an O vacancy with added S near the interface of amorphous HfO2 on amorphous In2O3, 1.0 Å into the amorphous HfO2 from interface 1 / HSE (remark: one site in one model; shallow levels aren't counted; includes a wider rearrangement of the stack; a more oxidized form may be more stable; a charge that is stable in HSE06 wasn't tried in r2SCAN; its depth differs with its charge) / thermodynamically stable charge state with EF at the valence band maximum of amorphous In₂O₃ 6 e